h-BN in P63/mmc, Mg on B's site, at the measured lattice, charge +1, spin 1, about C3v symmetry; r2SCAN on HSE06 geometries; spin population summed over all B atoms 0.03 electrons; spin population summed over all Mg atoms 0.00 electrons; spin population summed over all N atoms 1.97 electrons
4H-SiC, Mg-B pair (MgSi–BSi), 4H, charge state +1, S = 1, kk configuration on the Si sublattice, approx. C1 symmetry; DFT-HSE06; spin population summed over all B atoms 0.00 electrons; spin population summed over all C atoms 1.84 electrons; spin population summed over all Mg atoms 0.09 electrons; spin population summed over all Si atoms 0.07 electrons